Computed values

Within DFT-r2SCAN, Sn$_4$GaIn$_5$ (space group P4/mmm) is found to have an ε′(633 nm) of -36 and an imaginary part of the relative permittivity at 633 nm of 14.

Al$_3$Ag$_2$IrZrHf$_2$ (space group Amm2) was studied in DFT-r2SCAN, where its ε′(633 nm) equals -0.52 and its imaginary part of the relative permittivity at 633 nm equals 16.